Computed values

Calculations on an In atom (with a share of the trapped electrons; neighbours O at 2.09, 2.09 and 2.15 Å; nearest metal Ga at 2.62 Å; 3.93 Å from the defect) at interstitial H (charge -1; as a hydroxyl; nearest metals Ga at 2.2 Å, In at 2.5 Å, Zn at 2.6 Å, Ga at 2.7 Å and Ga at 2.8 Å) in non-crystalline InGaZnO$_{4}$ formed by cooling at 3 kelvin per picosecond with LAK on r2SCAN geometries (remark: such values missed their lab check, which had only other elements; a learned potential made the glass; it may ionize in a larger cell; metals trap two of the electrons, and in HSE06 such forms are almost never as stable as charge +1; includes a lasting rearrangement of the glass) yield a ¹¹⁵In C_Q of -322 MHz and a quadrupolar asymmetry parameter η$_{Q}$ of 0.72.